First-principles data

Q: What does r2SCAN+rVV10 give for GaN (wurtzite), Zn content 25% and W content 8.33% of cation sites (stress-free, one quasi-random Ga32Zn12W4N48 cell)?
A: The effective coordination number of Ga is 3.8, the average bond length l_av of Ga is 1.940 Å, the effective coordination number of W is 3.9, the average bond length l_av of W is 1.873 Å, the effective coordination number of Zn is 3.7 and the average bond length l_av of Zn is 2.008 Å.

Q: What does r2SCAN+rVV10 give for the reaction Ru(tmm)(CO)3 → C7H5O3Ru* + H* (by C-H scission; Ru(tmm)(CO)3 = tricarbonyl(trimethylenemethane)ruthenium) at a full inhibitor layer of butanal (bound by butanal → C4H7O* + ½ H2; 5.9 per nm²), less one molecule per cell, on bare molybdenum(110) (1.54 nm² cell) (remark: not checked against measurements; the inhibitors move aside, over an unknown barrier)?
A: The E(adsorbed products) − E(separated reactants) is -0.25 eV.

Task: estimate the ωB97M-V//ωB97X-D3(BJ) result for gaseous BMe2 (name: dimethylboron).
Answer: B 2p character of the orbital vacated on vertical ionization 57 %, B 2s character of the orbital vacated on vertical ionization 15 %, H 1s character of the orbital vacated on vertical ionization 14 %, C 2p character of the orbital vacated on vertical ionization 4 %, proportion of the orbital losing an electron on vertical ionization that is not described by the free atoms' occupied shells 8 % and rms radius of the orbital vacated by ionization without geometry relaxation 1.6 Å

Task: estimate the GGA-PBEsol result for polar orthorhombic (Pca21) HfO2 with In on 6.25% of the cation sites and compensating vacancies on 1.56% of the O sites ((001) film at 0% biaxial strain, one quasi-random Hf30In2O63 cell, single domain, axis 1 the long one and 3 along the polarization as counted from fluorite) (remark: not checked against measurements).
Answer: second-order elastic constant C11 373 GPa, second-order elastic constant C22 385 GPa, second-order elastic constant C33 387 GPa, second-order elastic constant C23 132 GPa, second-order elastic constant C13 119 GPa and second-order elastic constant C12 150 GPa

Q: What does scalar-relativistic r2SCAN give for the Xe–W pair (neutral atoms, isolated) (lowest electronic state found, the interaction energy over the bare nuclei's repulsion) (remark: not checked against measurements)?
A: The screening function at an interatomic distance of 0.9 Å is 0.00779, the screening function at an interatomic distance of 1 Å is 0.00558 and the screening function at an interatomic distance of 1.1 Å is 0.00403.

Q: What does HSE06 on r2SCAN geometries give for an In atom (with a share of the trapped electrons; neighbours O at 2.09, 2.14 and 2.18 Å; nearest metal In at 2.90 Å; 3.9 Å from the defect) at an O vacancy holding one H (charge -1; as H on metal; the missing O was bonded to 2 Ga and 1 Zn; nearest metals Ga at 1.8 Å, Ga at 1.9 Å, Zn at 2.4 Å, Zn at 3.1 Å and Zn at 3.3 Å) in low-density a-InGaZnO₄ (ρ = 5.24 g/cm³) (remark: such values missed their lab check, which had only other elements; a learned potential made the glass; metals trap two of the electrons, and in HSE06 such forms are almost never as stable as charge +1; the sign means little, as η is near 1)?
A: The C_Q(¹¹⁵In) is 464 MHz and the EFG asymmetry parameter η is 0.91.

Task: estimate the binary-encounter-Bethe (BEB) theory on Hartree-Fock orbitals with an ωB97M-V threshold result for gaseous InCl2(Me-amd) (name: dichloro(N,N'-dimethylacetamidinato)indium) (remark: not checked against measurements).
Answer: total electron-impact ionization cross section at 10 eV 0.238 Å², total electron-impact ionization cross section at 12 eV 0.667 Å², total electron-impact ionization cross section at 15 eV 2.91 Å², total electron-impact ionization cross section at 20 eV 7.67 Å², total electron-impact ionization cross section at 30 eV 14.8 Å² and total electron-impact ionization cross section at 50 eV 21.2 Å²

Task: estimate the r2SCAN on r2SCAN+rVV10 geometries result for a surface Ru atom (bonded to 6 Al and 4 Ru, and to Cl of the adsorbate; 0.1 Å above the adsorbate-free surface's top heavy atom; one of 2 alike) beside intact adsorbed SOCl2 on clean RuAl(110) surface (coverage 1.00 per nm²) (remark: partly dissociated, with a bond stretched by over 18%; at best metastable, as a reacted form is lower).
Answer: ground-state Bader charge of Ru -1.53 e, QTAIM charge of Ru in the presence of the core hole, including the hole's charge -1.42 e and highest minus lowest initial-state Ru 3d5/2 core-level shift (CLS) among like atoms 0.06 eV

Task: estimate the HSE06//r2SCAN+rVV10 result for the reaction H(surface) + 1/2 Br2(g) → Br(surface) + 1/2 H2(g) on Si(111), with one H on each top Si atom, after replacing 5.2 H per nm² by Br (1.15 nm² cell) (remark: r2SCAN+rVV10 missed its lab check on metals).
Answer: coverage-averaged reaction energy, 0 → this coverage -1.18 eV

Task: estimate the ωB97X-D3(BJ) result for gaseous GaCl2(OSiMe3)⁻ (doublet, anion of: dichloro(trimethylsiloxo)gallium).
Answer: highest chlorine atomic spin population (Hirshfeld) 0.11 and Hirshfeld spin population on the trimethylsiloxo ligand 0.07

Task: estimate the r2SCAN-D4//ωB97X-D3(BJ) result for the gas-phase dissociative ionization e⁻ + Si(iBu)Cl2 → Si(iBu)Cl + Cl⁺ + 2 e⁻ (remark: not checked against measurements).
Answer: thermochemical threshold at 0 K 16.75 eV

Q: What does scalar-relativistic r2SCAN give for an isolated pair of neutral Sr and Lu atoms (lowest electronic state found, spin-unrestricted)?
A: The net unpaired electron count at an internuclear distance of 0.8 Å is 1, the net unpaired electron count at an internuclear distance of 0.9 Å is 1, the net unpaired electron count at an internuclear distance of 1 Å is 1, the net unpaired electron count at an internuclear distance of 1.1 Å is 1, the net unpaired electron count at an internuclear distance of 1.2 Å is 1 and the net unpaired electron count at an internuclear distance of 1.3 Å is 3.

Task: estimate the r2SCAN on r2SCAN+rVV10 geometries result for a surface Ge atom (bonded to 3 Ge, and to O of the adsorbate; 0.7 Å below the adsorbate-free surface's top heavy atom) beside intact adsorbed MeOH on bare Ge(100) p(2×2) surface with tilted dimers (coverage 0.78 per nm²).
Answer: ground-state Bader charge of Ge 0.25 e and QTAIM charge of Ge in the presence of the core hole, including the hole's charge 0.05 e

Task: estimate the unimolecular rate theory on r2SCAN-D4//PBE0-D3(BJ) result for gaseous CH3NCNCH3 (10 Pa in 100 Pa of N2) (remark: the same calculation in ωB97M-V missed its lab check on main-group rates; faster routes may be missing).
Answer: upper-limit log10 k_tot (k_tot in s⁻¹), single-step unimolecular dissociation, all channels, 100 °C -19.0, upper-limit log10 k_tot (k_tot in s⁻¹), single-step unimolecular dissociation, all channels, 200 °C -11.1, upper-limit log10 k_tot (k_tot in s⁻¹), single-step unimolecular dissociation, all channels, 300 °C -6.0, upper-limit log10 k_tot (k_tot in s⁻¹), single-step unimolecular dissociation, all channels, 400 °C -2.6 and lower bound on decomposition temperature T_dec, defined by a total one-step unimolecular rate of 0.01 s⁻¹ 425 °C

Task: estimate the RPBE//rev-vdW-DF2 result for the reaction IrF* → Ir* + F* on Ir(211) precovered with 5.5 H per nm² (1.09 nm² cell) (remark: this method puts whole depositions too far uphill).
Answer: ΔE_rxn (species adsorbed separately) 1.07 eV

Q: What does RPBE//rev-vdW-DF2 give for the TiSi₂(131) surface step CH₃CH₂CH₃(ad) → CH₃CH₂CH₂(ad) + H(ad) (Strukturbericht C54, Si/Ti-terminated, cell edges a < b < c) (remark: the barrier may be too low, as DFT didn't follow the whole path)?
A: The activation energy from the adsorbed reactant is 1.11 eV and the E_a,app (from the gas-phase reactant) is 1.07 eV.